First-principles data

La3Si3Cl2 [C2/m], electrons / r2SCAN with spin–orbit coupling (remark: The undoped crystal's own electrons and holes change the coefficient by 10 μV/K or more up to 10²¹ per cm³ at 300 K, up to 10²¹ at 600 K and up to 10²¹ at 900 K, and the second set's often at heavier doping and lower temperature too. Those values hang on the overlap, and on giving electrons and holes the same relaxation time. r2SCAN can close a real gap. HSE06 gives these bands no gap) / maximum power factor divided by relaxation time at 300 K: 0.25 ×10¹⁰ W/(m K² s) / maximum power factor divided by relaxation time at 600 K: 2.0 ×10¹⁰ W/(m K² s) / maximum power factor divided by relaxation time at 900 K: 5.7 ×10¹⁰ W/(m K² s)
InNbO4 [C2/m], holes / r2SCAN with spin–orbit coupling / maximum power factor divided by relaxation time at 300 K: 13 ×10¹⁰ W/(m K² s) / maximum power factor divided by relaxation time at 600 K: 25 ×10¹⁰ W/(m K² s) / maximum power factor divided by relaxation time at 900 K: 34 ×10¹⁰ W/(m K² s)